Task: estimate the r2SCAN result for ZnFeSr2O6 (Fm-3m, cubic) (at 9 GPa).
Answer: magnetic moment 0.4 μB per atom

Q: What does optB88-vdW give for AgTiF6 (P-1, triclinic)?
A: The magnetic moment is 0.1 μB per atom.